Calculated properties

According to PBE, intermetallic Ru2CoNiAl4 (#166) has a lattice parameter along the a axis of 4.158 Å, a cell parameter along the c axis of 20.35 Å, a mass per unit volume of 6.992 g/cm^3, a mean NN distance of 2.527 Å, a min. Co–1NN distance of 2.512 Å and a longest center-to-vertex distance in the Co coordination polyhedron of 2.536 Å.
According to PBE, Co4Ge7Si (#5) (-0.75% uniaxial strain along [100]) has a lattice parameter along the a axis of 10.76 Å, a unit-cell edge length b of 5.651 Å, a cell parameter along the c axis of 5.650 Å, a mass per unit volume of 7.466 g/cm^3, a mean NN distance of 2.438 Å and a min. Si–1NN distance of 2.413 Å.